Q: What does PBEsol ΔSCF on r2SCAN+rVV10 geometries give for a C atom (in CH4GaO; bonded to 3 H and Ga) of the adsorbed product of the step O-GaMe2* + H2O → O-GaMe(OH)* + CH4 (earlier: GaMe3 binds at O-H and loses Me as CH4) on α-cristobalite SiO2(101) with 4.9 single silanols per nm² (coverage 0.61 per nm²) (remark: its lab check passed, but had no case like this; the product may have lower forms)?
A: The E<sub>B</sub>(C 1s) (adsorbate-free surface E<sub>vac</sub> = 0, calibrated to one experimental line) is 290.08 eV.

Task: estimate the PBEsol ΔSCF on r2SCAN+rVV10 geometries result for a C atom (in CH3; bonded to 3 H, and to Al of the surface) of reacted SiMe3(OH) (split into C2H7OSi (on Al and O) and CH3 (on Al)) on bare (0001) surface of α-Al<sub>2</sub>O<sub>3</sub> (coverage 0.73 per nm²) (remark: its lab check passed, but had no case like this; other products may be lower).
Answer: E<sub>B</sub>(C 1s) (adsorbate-free surface E<sub>vac</sub> = 0, calibrated to one experimental line) 288.27 eV

Q: What does PBEsol ΔSCF on r2SCAN+rVV10 geometries give for a C atom (bonded to H and 2 C; one of 5 alike) of intact adsorbed aniline on fluorinated (-111) facet of m-HfO<sub>2</sub> (θ_F = 18.3 nm⁻²) (coverage 0.76 per nm²) (remark: its lab check passed, but had no case like this; the surface is metastable, as it has a lower form; a bond of the surface opens)?
A: The E<sub>B</sub>(C 1s) (adsorbate-free surface E<sub>vac</sub> = 0, calibrated to one experimental line) is 290.76 eV.

Q: What does r2SCAN ΔSCF on r2SCAN+rVV10 geometries give for a C atom (bonded to H, 2 C and Ru; one of 9 alike) of intact adsorbed RuCp2 on clean Si(100)-p(2×2) with buckled dimers (coverage 0.85 per nm²) (remark: its lab check passed, but had no case like this; partly dissociated, with a bond stretched by over 18%)?
A: The E<sub>B</sub>(C 1s) (adsorbate-free surface E<sub>vac</sub> = 0, calibrated to one experimental line) is 290.03 eV.

Q: What does r2SCAN ΔSCF on r2SCAN+rVV10 geometries give for a C atom (bonded to 3 H and C) of intact adsorbed SiMe3(OEt) on Ru(0001) (clean surface) (coverage 0.99 per nm²) (remark: its lab check passed, but had no case like this; at best metastable, as a reacted form is lower)?
A: The binding energy E<sub>b</sub> of the carbon 1s level with respect to the Fermi energy after calibration to one experimental line is 284.77 eV.

Q: What does r2SCAN ΔSCF on r2SCAN+rVV10 geometries give for a C atom (bonded to O and Mo, and to 3 Mo of the surface; C-O 1.36 Å, C-Mo 2.51 Å, C-surface Mo 2.02 to 2.28 Å; one of 2 alike) of intact adsorbed Mo(CO)6 on Mo(110) (clean surface) (coverage 0.89 per nm²) (remark: its lab check passed, but had no case like this; partly dissociated, with a bond stretched by over 18%)?
A: The binding energy E<sub>b</sub> of the carbon 1s level with respect to the Fermi energy after calibration to one experimental line is 284.23 eV.

Task: estimate the RPBE ΔSCF on r2SCAN+rVV10 geometries result for a C atom (bonded to O and Mo; one of 4 alike) of intact adsorbed Mo(CO)6 on pristine NiSi(010) in the Pnma setting with b as the smallest lattice parameter (coverage 0.89 per nm²) (remark: its lab check passed, but had no case like this; the thin slab distorts; the surface is metastable, as it has a lower form; at best metastable, as a reacted form is lower; a bond of the surface opens).
Answer: binding energy E<sub>b</sub> of the carbon 1s level with respect to the Fermi energy after calibration to one experimental line 285.96 eV

Q: What does HSE06 ΔSCF on r2SCAN+rVV10 geometries give for a C atom (in C9H24HfN3; bonded to 2 H, N and C; one of 3 alike) of the adsorbed product of the step O-H* + Hf(NEtMe)4 → O-Hf(NEtMe)3* + HNEtMe on Ge(100)-(2×1) with one OH and one H coadsorbed on each dimer in a non-alternating arrangement along the row (coverage 0.78 per nm²) (remark: its lab check passed, but had no case like this; the product may have lower forms)?
A: The E<sub>B</sub>(C 1s) (adsorbate-free surface E<sub>vac</sub> = 0, calibrated to one experimental line) is 290.31 eV.